Simulation summary

We ran rev-vdW-DF2 on Hf(NEtMe)4 adsorbed on bare cubic TaN(100), distorted (coverage 0.65 per nm², intact) (remark: the thin slab distorts; the surface is metastable, as it has a lower form) and found that its shortest adsorbate–surface Hf–N distance is 2.11 Å.
We ran RPBE//rev-vdW-DF2 on loss of one I atom from adsorbed CH3I to the surface, forming CH3* and I*, on Si-terminated TiSi2 (C54) (111) and found that its forward barrier Ea,fwd, referenced to the adsorbed reactant is 0.74 eV and its transition-state energy relative to the gas-phase reactant is 0.82 eV.
We ran PBEsol on the Ga interstitial (Ga_{i}) in alpha-Al2O3 [R-3c, #167] (in the lowest form on its migration path) (remark: a rival form or path lies close; not checked against measurements) and found that its charge-state +1 relaxation volume, Fermi level pinned to the valence band edge is 22.5 Å³ and its trace of the relaxation volume tensor for q = +1, EF at the CBM is 30.7 Å³.
When the reaction Mo(cht)(CO)3 → Mo(cht)(CO)2* + CO* (Mo(cht)(CO)3 = tricarbonyl(cycloheptatriene)molybdenum) at a full inhibitor layer of aniline (bound by aniline → C6H6N* + ½ H2; 2.6 per nm²), less one molecule per cell, on clean (110) facet of Mo (1.54 nm² cell) is calculated with rev-vdW-DF2//r2SCAN+rVV10 (remark: not checked against measurements), the reaction energy with the products still adsorbed, referenced to the separated reactants is -3.68 eV.
When a single Co adatom at a B step (with a triangular microfacet) of Rh(111) is calculated with transition-state theory on PBEsol (remark: the same calculation in r2SCAN+rVV10 missed its lab check on barriers; the prefactor is assumed, and may be tenfold off), the Γex per path for step descent at 25 °C is 990000 s⁻¹, the Γex per path for step descent at 100 °C is 2e+07 s⁻¹, the Γex per path for step descent at 250 °C is 6.1e+08 s⁻¹ and the Γex per path for step descent at 400 °C is 4.1e+09 s⁻¹.
We ran RPBE//rev-vdW-DF2 on the reaction Ir(Me-amd)(CO)2(g) + 1/2 [AlI3]2(g) → IrAl(s) + CH3NC(CH3)NCH2(g) + 2 CO(g) + 1/2 H2(g) + 3/2 I2(g) (Me-amd: N,N'-dimethylacetamidinate) (remark: this method missed its lab check, putting depositions too far uphill) and found that its electronic energy of reaction is 3.80 eV, its reaction Gibbs energy at 200 °C with all gaseous species at partial pressures of 1 bar is 1.27 eV, its reaction Gibbs energy at 300 °C with all gaseous species at partial pressures of 1 bar is 0.82 eV and its reaction Gibbs energy at 400 °C with all gaseous species at partial pressures of 1 bar is 0.37 eV.
When the gas-phase dissociative electron attachment e⁻ + Si(OMe)2(OiPr) → Si(OMe)2 + OiPr⁻ is calculated with ωB97M-V//ωB97X-D3(BJ) (remark: not checked against measurements), the thermochemical onset at 0 K is 0.97 eV.
We ran BEEF-vdW on rescaled rev-vdW-DF2 geometries on the NiSi2(111) slab with one Ti atom substituted at the Ni site 0.7 Å below its Si-terminated surface (remark: the same calculation in rev-vdW-DF2 missed its lab check on pure metals) and found that its substitution energy ΔE_sub (Ti source: solid Ti, Ni sink: bulk ferromagnetic Ni) is 0.99 eV.
When the ligand-loss step Al(N(CH3)2)3Cl(ad) → Al(N(CH3)2)2Cl(ad) + N(CH3)2(ad) on the Al-terminated Al3Ta(110) slab is calculated with harmonic transition-state theory on optB88-vdW//rev-vdW-DF2 (remark: the same calculation in rev-vdW-DF2 missed its lab check on barriers; the barrier may be too low, as DFT didn't follow the whole path), the log10 of the rate constant of the forward reaction in s⁻¹ at 200 °C is 9.8, the log10 of the rate constant of the forward reaction in s⁻¹ at 300 °C is 10.3, the log10 of the rate constant of the forward reaction in s⁻¹ at 400 °C is 10.7 and the log10 of the reverse reaction rate per site in s⁻¹ at unit coverages and 300 °C is 1.5.
When WRh3 [P63/mmc] ((11-20) top surface, current along [0001], single crystal with fully diffuse surfaces) is calculated with r2SCAN + a Boltzmann size-effect model (remark: not checked against measurements; its bulk resistivity comes from a calculation that missed its lab check), the resistivity of a 5 nm wide square wire at 295 K is 27.3 μΩ-cm, the resistivity of a 10 nm wide square wire at 295 K is 23.6 μΩ-cm and the resistivity of a 20 nm wide square wire at 295 K is 21.4 μΩ-cm.
When a free-standing (110) film of 3 cation layers cut from zinc blende (F-43m) AlN (indexed on a 4.4 × 4.4 × 4.4 Å cell, bare) is calculated with r2SCAN+rVV10 (remark: not checked against measurements), the average Bader charge per cation in cation layer 1 from each surface, both sides averaged is 2.34 e and the average Bader charge per cation in cation layer 2 from each surface, both sides averaged is 2.41 e.
We ran a collision-limit estimate on ωB97M(2)//PBE0-D3(BJ) on the gas-phase reaction GaMe2(NMe2) → GaMe2 + NMe2 (remark: not checked against measurements) and found that its log10 of the upper-bound first-order rate constant (s⁻¹) in the high-pressure limit at 200 °C is -18.2, its log10 of the upper-bound first-order rate constant (s⁻¹) in the high-pressure limit at 300 °C is -11.7 and its log10 of the upper-bound first-order rate constant (s⁻¹) in the high-pressure limit at 400 °C is -7.0.
We ran ωB97M-V//ωB97X-D3(BJ) on electron-impact dissociative attachment of GaCl(PH3) gas forming Ga(PH3) and Cl⁻ (remark: not checked against measurements) and found that its thermochemical onset at 0 K is 1.15 eV.
We ran r2SCAN on an O vacancy near the nitrided SiO2/4H-SiC interface (polar faces) (3.9 Å into the amorphous SiO2 from interface 1, the Si face, (0001), of 4H-SiC against nitrided SiO2, at a site bonded to 2 Si) (remark: one site in one model; the same calculation in HSE06 missed its lab check) and found that its effective U for charge state 0 is 3.38 eV.
When a Ga atom (neighbours O at 1.88, 1.88, 1.92, 1.93 and 2.14 Å; nearest metal Ga at 2.85 Å; 4.86 Å from the defect) at an O vacancy (charge +1; the missing O was bonded to 3 Ga; nearest metals Ga at 1.6 Å, Ga at 2.3 Å, Ga at 2.5 Å, Ga at 2.9 Å and Ga at 3.3 Å) in amorphous ternary oxide containing gallium and zinc in a mole ratio of 5 to 1 is calculated with HSE06 on r2SCAN geometries (remark: a learned potential made the glass; it may ionize in a larger cell; this form is never the stable one in HSE06), the atomic s spin population ρs in the PAW sphere is 0.003 electrons, the p contribution to the atom's net spin in its projector augmented-wave (PAW) sphere is 0.001 electrons and the net spin of d character in the atom's projector augmented-wave sphere is 0.001 electrons.
When the CHCO/Ru(10-11) adsorption system is calculated with RPBE//rev-vdW-DF2 (remark: the same calculation in rev-vdW-DF2 missed its lab check), the formation energy taking CH4(g), H2O(g) and H2(g) as reference states is 2.85 eV.